Q: What does DFT (r2SCAN) give for interstitial C (C_i) in monoclinic HfO2 (net spin 1 μB at charge +1 and 0 μB at charge 0) (remark: the host also self-traps holes; such barriers missed their lab check, and real ones can be far lower)?
A: The classical activation energy for hole capture at charge 0, from the CC diagram is 0.55 eV and the hole capture barrier from Marcus theory (initial charge state 0) is 0.36 eV.

Task: estimate the HISS result for a Zr vacancy defect (Vac_Zr) in baddeleyite (ZrO2) (net spin 1 μB at charge -1 and 0 μB at charge -2, in a metastable form at charge -1) (remark: one charge is never the lowest (negative U); such barriers missed their lab check, and real ones can be far lower).
Answer: classical electron capture barrier at charge -1 from the configuration coordinate diagram 0.86 eV and non-radiative electron-capture barrier by Marcus theory, starting from charge state -1 0.48 eV